DFT results

Task: estimate the r2SCAN+rVV10 result for yttrium silver selenide (Y4AgSe3) in R-3m, rhombohedral.
Answer: shear elastic modulus 40 GPa and Young's modulus 103 GPa